Computed values

We ran r²SCAN on Cd2GeS4 in I-4, tetragonal and found that its volume per atom is 23.9 Å³ per atom.